Calculated properties

- am-InGaZnO4, O atom (of a hydroxyl; neighbours Zn at 2.04 Å (which has 4 O), Zn at 2.09 Å (5 O), In at 2.15 Å (6 O); H at 0.987 Å; 0.99 Å from the defect) at interstitial H (charge +1; as a hydroxyl; nearest metals Zn at 2.4 Å, Zn at 2.5 Å, Zn at 2.6 Å, In at 2.7 Å and Zn at 2.9 Å), spectral broadening 1 eV, measured ZnO peak used as the energy calibration standard: r2SCAN with half a core hole (remark: not checked against measurements; a learned potential made the glass; includes a lasting rearrangement of the glass) O K-edge XAS peak cross-section (1st of 2 peaks) 1.17 Mb, O K-edge XANES peak height (absolute cross section, 2nd of 2 peaks) 1.28 Mb